Computed values

Q: What does r²SCAN give for Rh12GaB6 (No. 204)?
A: The ΔE_f is -0.3 eV/atom.

Q: What does r²SCAN give for Rh2ZnB (Cmcm)?
A: The ΔE_f is -0.5 eV/atom.

Q: What does r²SCAN give for La3RhZn (Fmmm)?
A: The C44 is 20.0 GPa, the C55 is 10.6 GPa and the C66 is 2.3 GPa.

Q: What does r²SCAN give for CaNb2O6 (No. 60)?
A: The m*_h,∥c is 2.1 m0, the effective mass of holes in the b direction is 5.3 m0 and the hole effective mass along a is 6.2 m0.

Task: estimate the r2SCAN+U result for AgCu4(PO4)3 (No. 15).
Answer: net spin moment 0.0 μB per atom

Task: estimate the r²SCAN result for Mg4In5Bi2 (No. 2).
Answer: Fermi-level DOS including spin-orbit effects 0.40 per eV per atom

Task: estimate the r2SCAN+rVV10 result for C10H8MnN14 (No. 2).
Answer: average Bader charge of Mn 1.53 e, average Bader charge of C 0.30 e, average Bader charge of N -0.38 e and average Bader charge of H 0.10 e

Q: What does r²SCAN give for ZrCr2 (Cmcm)?
A: The reflectance at a wavelength of 450 nm is 52 %, the reflectance at a wavelength of 550 nm is 58 %, the reflectance at a wavelength of 633 nm is 55 % and the reflectance at a wavelength of 650 nm is 55 %.

Q: What does r²SCAN give for AgZr(BO3)2 (No. 15)?
A: The net spin moment is 0.0 μB per atom.

Task: estimate the r²SCAN result for Sr3Al2Ge3 (No. 63).
Answer: calculated bandgap energy 0.0 eV

Task: estimate the r²SCAN result for Na5AlO4 (Pbca).
Answer: energy offset between the first and second valence bands 0.00 eV

Q: What does r2SCAN+rVV10 give for La3AlC3 (No. 51) (remark: metallic, and in good metals electrons carry most of the heat)?
A: The K/μ is 1.95, the longitudinal acoustic velocity is 4.59 km/s, the transverse speed of sound is 2.53 km/s, the Debye sound velocity v_D is 2.82 km/s, the Debye temperature (Θ_D) is 301 K and the minimum lattice contribution to the thermal conductivity is 0.69 W/mK.

Q: What does r²SCAN give for SrMgPd (No. 129)?
A: The lightness (L*) is 83, the a* is 4, the color parameter b* is 12 and the CIELAB chroma is 13.

Task: estimate the r²SCAN result for the 119Sn Mössbauer spectrum of Ca2Ag3InSn4 (P-4m2).
Answer: site-averaged isomer shift δ_IS (CaSnO3 or SnO2 reference) 2.01 mm/s

Task: estimate the r²SCAN result for Rh2Ir (I4/mmm).
Answer: minimum rhodium–iridium bond distance d_min 2.68 Å

Q: What does r²SCAN give for Ti3AlB4 (No. 47)?
A: The unscreened Drude plasma energy is 3.22 eV, the minimum unscreened ħω_p over polarizations is 2.65 eV, the energy of the lowest-lying plasmon is 21.35 eV, the solar-weighted absorptance of an optically thick sample is 46 %, the visible transmittance T_vis at a film thickness of 10 nm is 25 % and the width of the photon-energy range with hyperbolic dispersion is 0.00 eV.